formula	system	functional	remark	result
otherwise clean Si(001)-2×1	reaction SiH2Cl* → SiHCl* + H* (decomposition of an adsorbed fragment; the group's H moves to a surface Si atom that is three or more bonds from its site, and its Si atom bonds to a surface Si atom that is two bonds from its site) at the two atoms of one dimer (Si-SiH2Cl and Si-Cl), 2.36 nm² cell	transition-state theory on rev-vdW-DF2//r2SCAN+rVV10	r2SCAN+rVV10 missed its lab check on barriers; a bare dimer is flat rather than buckled in some state; a spin crossing wasn't calculated; may be too high, as neighbouring dimers tilt alike at a saddle; the reference surface relaxed to a lower form	log10[k(400 °C)/s⁻¹] 5.2
amorphous Si3N4 substrate covered with NH2 at 4.3 per nm² and NH at 4.3 per nm²	etch step (*N)Si(OH)3 + H2O(g) + H2O(g) → *NH + H2O(g) + Si(OH)4(g) (H2O breaking the last Si-N back bond, with a second H2O as the proton's relay; once the site has reacted with 2 H2O), reaction site: Si, initial bonds to O: 1.63, 1.64 and 1.64 Å, to N: 1.71 Å, bond broken: 1.71 Å, cell area: 1.16 nm²	transition-state theory on rev-vdW-DF2//r2SCAN+rVV10	r2SCAN+rVV10 missed its lab check on barriers; its edge-sharing tetrahedra may be unusually reactive; one patch of a glass that a learned potential made; one site of one small amorphous model; the surface is metastable, as it has a lower form	log10(k/s⁻¹) for barrier crossing from the adsorbed state at 25 °C -14.6; log10(k/s⁻¹) for barrier crossing from the adsorbed state at 250 °C -3.6; log10(k/s⁻¹) for barrier crossing from the adsorbed state at 600 °C 2.2
amorphous SiO2 surface with an OH density of 4.1 nm⁻²	reaction O-H* + O-TiBr3* → (O)2TiBr2* + HBr (later ligand exchange; following O-H* + TiBr4 → O-TiBr3* + HBr; the grafted Ti is bonded to one O and one OH of the surface), slab model with a 1.45 nm² lateral cell	transition-state theory on rev-vdW-DF2//r2SCAN+rVV10	r2SCAN+rVV10 missed its lab check on barriers; one patch of a glass that a learned potential made	log10[k(100 °C)/s⁻¹] 5.1; log10[k(200 °C)/s⁻¹] 6.6; log10[k(300 °C)/s⁻¹] 7.5; log10[k(400 °C)/s⁻¹] 8.2
otherwise clean Si(001)-2×1	reaction F* + H* → HF(g) (recombinative desorption) at facing atoms of two dimer rows (Ge-F and Ge-H), 2.36 nm² cell	transition-state theory on HSE06-D3(BJ)//r2SCAN+rVV10	r2SCAN+rVV10 missed its lab check on barriers; a state with two lone dangling bonds may have a lower, spin-polarized form	log10[k(400 °C)/s⁻¹] -0.3; log10[k(600 °C)/s⁻¹] 2.9; log10[k(800 °C)/s⁻¹] 4.9; log10[k(1000 °C)/s⁻¹] 6.3
HfF4 (100) surface	ligand transfer F* + AlCl3 → Cl* + AlFCl2, which hands Cl to a top Hf atom (originally bonded to 6 F), periodic surface cell, 1.52 nm² in area	transition-state theory on HSE06-D3(BJ)//r2SCAN+rVV10	r2SCAN+rVV10 missed its lab check on barriers; the products lie above the transition state	log10(k/s⁻¹) from the adsorbed state at 150 °C 8.0; log10(k/s⁻¹) from the adsorbed state at 250 °C 8.8; log10(k/s⁻¹) from the adsorbed state at 350 °C 9.3
Cl-terminated Ge(001)-(2×1) except at the reaction site	reaction NH3(g) → NH2* + H* (dissociative adsorption) at the two atoms of one dimer (bare Ge and bare Ge), slab model with a 2.56 nm² lateral cell	transition-state theory on r2SCAN+rVV10	this method missed its lab check on barriers	log10(k/s⁻¹) from the adsorbed state at 300 °C -0.5; log10(k/s⁻¹) from the adsorbed state at 400 °C 1.5; log10(k/s⁻¹) from the adsorbed state at 500 °C 3.0
anatase TiO2(001) with a terminal hydroxyl coverage of 4.7 OH/nm²	reaction O-H* + O-Ti(OEt)3* → (O)2Ti(OEt)2* + EtOH (later ligand exchange; following O-H* + Ti(OEt)4 → O-Ti(OEt)3* + EtOH; the grafted Ti is bonded to one O and one OH of the surface), slab model with a 1.28 nm² lateral cell	transition-state theory on rev-vdW-DF2//r2SCAN+rVV10	r2SCAN+rVV10 missed its lab check on barriers; a higher saddle may lie on the way; a lower path may exist; the products lie above the transition state	log10[k(100 °C)/s⁻¹] 6.4; log10[k(200 °C)/s⁻¹] 8.0; log10[k(300 °C)/s⁻¹] 9.0; log10[k(400 °C)/s⁻¹] 9.7
(NH2 + H)/GaN(10-10) at a coverage of one NH2 on each surface Ga and one H on each surface N	reaction N-H* + WF6 → N-WF5* + HF (first ligand exchange), simulation box cross-sectional area: 0.99 nm2	transition-state theory on HSE06-D3(BJ)//r2SCAN+rVV10	r2SCAN+rVV10 missed its lab check on barriers; other bonds change too	log10(k/s⁻¹) from the adsorbed state at 100 °C 2.3; log10(k/s⁻¹) from the adsorbed state at 200 °C 4.6; log10(k/s⁻¹) from the adsorbed state at 300 °C 6.1; log10(k/s⁻¹) from the adsorbed state at 400 °C 7.1
hydroxylated monoclinic HfO2(001) surface bearing 7.6 bridging OH per nm²	reaction O-AlMeCl* + H2O → O-AlCl(OH)* + CH4 (co-reactant's ligand exchange; following O-H* + AlMe2Cl → O-AlMeCl* + CH4; the grafted Al is bonded to two O and one OH of the surface), simulation box cross-sectional area: 1.06 nm2	transition-state theory on RPBE//r2SCAN+rVV10	r2SCAN+rVV10 missed its lab check on barriers; the barrier may be largely the molecule's release from another site	log10(k/s⁻¹) from the adsorbed state at 400 °C 5.9
clean m-ZrO2(-111)	etch step *OH + *OH → *O + H2O(g) (H2O forming from OH and a neighbouring OH; once the site has reacted with 2 HF), periodic surface cell, 1.33 nm² in area	transition-state theory on r2SCAN+rVV10	not checked against measurements; the initial surface may have a lower form; the products lie above the transition state	lg(k/s⁻¹) for passage over the barrier at 25 °C -11.4; lg(k/s⁻¹) for passage over the barrier at 250 °C -0.8; lg(k/s⁻¹) for passage over the barrier at 600 °C 4.9
otherwise H-terminated diamond(111)	reaction SiH3* → SiH2* + H* (decomposition of an adsorbed fragment; the group's H moves to a surface C atom that is two bonds from its site) at two neighbouring top atoms (C-SiH3 and bare C), simulation box cross-sectional area: 0.88 nm2	transition-state theory on rev-vdW-DF2//r2SCAN+rVV10	r2SCAN+rVV10 missed its lab check on barriers	lg(k/s⁻¹) for passage through the transition state at 700 °C 11.1; lg(k/s⁻¹) for passage through the transition state at 900 °C 11.4; lg(k/s⁻¹) for passage through the transition state at 1100 °C 11.6
bare α-Al2O3(0001)	reaction SiH2(NHtBu)2 → SiH2(NHtBu)* + NHtBu* (dissociative adsorption), simulation box cross-sectional area: 1.37 nm2	transition-state theory on HSE06-D3(BJ)//r2SCAN+rVV10	r2SCAN+rVV10 missed its lab check on barriers	log10(k/s⁻¹) from the adsorbed state at 100 °C 3.9; log10(k/s⁻¹) from the adsorbed state at 200 °C 5.9; log10(k/s⁻¹) from the adsorbed state at 300 °C 7.2; log10(k/s⁻¹) from the adsorbed state at 400 °C 8.1